Computed values

Formula & Symmetry & System & Theory & Remark & Result \\
\hline
indium gallium zinc oxide (InGaZnO4) & P2/m & In vacancy adjacent to N at the O position, with its cations ordered, in its lowest form at each charge & DFT-HSE06 & depends on the cell's size; the supercell may bias an open shell's anisotropy; a charge isn't stable at this strain; not checked against measurements & ε(+2/+1) − E_VBM at ΔV/V = +1.5% (hydrostatic) 2.474 eV; ε(+2/+1) − E_VBM under [100] uniaxial stress at -1% strain 2.372 eV \\
4H-carborundum & - & H interstitial adjacent to P at the C position, in its lowest form at each charge & DFT-HSE06 & the pair may not be bound; it may have changed its form; not checked against measurements & ε(+2/0) − E_VBM at ΔV/V = +1.5% (hydrostatic) 1.142 eV \\
hexagonal La2O3 & P-3m1 & F on O's site next to a vacancy of La, in its lowest form at each charge & DFT-HSE06 & the supercell may bias an open shell's anisotropy; not checked against measurements & ε(-3/-4) − E_VBM at ΔV/V = +1.5% (hydrostatic) 5.239 eV; CTL (-3/-4) referenced to the valence band edge, -2% in-plane biaxial strain on (001) 5.376 eV; thermodynamic transition level (-3/-4) relative to the valence band maximum, uniaxial stress along [100] giving -1% strain, energetically preferred orientation 5.254 eV; thermodynamic transition level (-3/-4) relative to the valence band maximum, uniaxial stress along [100] giving +1% strain, energetically preferred orientation 5.243 eV \\
zinc blende ZnS & - & Ge at the Zn position, in its lowest form at each charge & DFT-HSE06 & a charge isn't stable at this strain; not checked against measurements & ε(+2/+1) − E_VBM at ΔV/V = +1.5% (hydrostatic) 1.658 eV; CTL (+2/+1) referenced to the valence band edge, +2% in-plane biaxial strain on (001) 1.563 eV; ε(+2/+1) − E_VBM under [110] uniaxial stress at -1% strain 1.609 eV; ε(+2/+1) − E_VBM under [110] uniaxial stress at +1% strain 1.627 eV \\
anatase titanium(IV) oxide & I41/amd & Mn at the Ti position, in its lowest form at each charge & DFT-HSE06 & an unsure charge correction; the supercell may bias an open shell's anisotropy; a doubtful electronic state; not checked against measurements & ε(-1/-2) − E_VBM at ΔV/V = +1.5% (hydrostatic) 3.054 eV; CTL (-1/-2) referenced to the valence band edge, +2% in-plane biaxial strain on (001) 3.075 eV; ε(-1/-2) − E_VBM under [100] uniaxial stress at +1% strain 3.178 eV \\
zinc blende SiGe & F-43m & Ru at the Si position, an ordered alloy, in its lowest form at each charge & DFT-HSE06 & the same atoms are lower as another defect; not checked against measurements & ε(0/-1) − E_VBM at ΔV/V = +1.5% (hydrostatic) 1.065 eV; thermodynamic transition level (0/-1) relative to the valence band maximum, uniaxial stress along [110] giving -1% strain, energetically preferred orientation 0.979 eV; thermodynamic transition level (0/-1) relative to the valence band maximum, uniaxial stress along [110] giving +1% strain, energetically preferred orientation 0.969 eV \\
cubic diindium trioxide & - & N at the O position adjacent to Al at the In position, in its lowest form at each charge & DFT-HSE06 & the supercell may bias an open shell's anisotropy; its two charges lie on unlike sites or axes; a charge isn't stable at this strain; not checked against measurements & ε(+1/0) − E_VBM at ΔV/V = +1.5% (hydrostatic) 1.988 eV; (+1/0) transition level above the valence band maximum under +2% biaxial (001) in-plane strain, for the lowest-energy orientation 2.011 eV \\
elemental silicon (Si) & - & O interstitial adjacent to a monovacancy, in its lowest form at each charge & DFT-HSE06 & - & ε(+1/0) − E_VBM at ΔV/V = +1.5% (hydrostatic) 0.131 eV; thermodynamic transition level (+1/0) relative to the valence band maximum, uniaxial stress along [110] giving +1% strain, energetically preferred orientation 0.015 eV \\
m-zirconium(IV) oxide & - & C at the O position adjacent to C at the O position, in its lowest form at each charge & DFT-HSE06 & the supercell may bias an open shell's anisotropy; a charge isn't stable at this strain; not checked against measurements & ε(+2/+1) − E_VBM at ΔV/V = +1.5% (hydrostatic) 3.575 eV \\
germanium (Ge) & - & H interstitial adjacent to substitutional N, in its lowest form at each charge & DFT-HSE06 & unreliable, as a carrier is only weakly bound; a charge isn't stable at this strain & ε(0/-1) − E_VBM at ΔV/V = +1.5% (hydrostatic) 0.688 eV; (0/-1) transition level above the valence band maximum under +2% biaxial (001) in-plane strain, for the lowest-energy orientation 0.464 eV; thermodynamic transition level (0/-1) relative to the valence band maximum, uniaxial stress along [110] giving -1% strain, energetically preferred orientation 0.693 eV; thermodynamic transition level (0/-1) relative to the valence band maximum, uniaxial stress along [110] giving +1% strain, energetically preferred orientation 0.690 eV \\
monoclinic hafnium(IV) oxide & P21/c & Si at the Hf position adjacent to F at the O position, in its lowest form at each charge & DFT-HSE06 & the supercell may bias an open shell's anisotropy; a charge isn't stable at this strain; not checked against measurements & ε(+1/0) − E_VBM at ΔV/V = +1.5% (hydrostatic) 4.660 eV; CTL (+1/0) referenced to the valence band edge, -2% in-plane biaxial strain on (001) 5.158 eV; CTL (+1/0) referenced to the valence band edge, +2% in-plane biaxial strain on (001) 4.480 eV; ε(+1/0) − E_VBM under [100] uniaxial stress at +1% strain 4.654 eV \\
hafnium zirconate (HfZrO4) & Pc & Hf vacancy adjacent to W at the Hf position, an ordered alloy, in its lowest form at each charge & DFT-HSE06 & the supercell may bias an open shell's anisotropy; it may have changed its form; not checked against measurements & ε(-2/-3) − E_VBM at ΔV/V = +1.5% (hydrostatic) 3.678 eV; CTL (-2/-3) referenced to the valence band edge, +2% in-plane biaxial strain on (001) 3.771 eV; ε(-2/-3) − E_VBM under [100] uniaxial stress at +1% strain 3.742 eV \\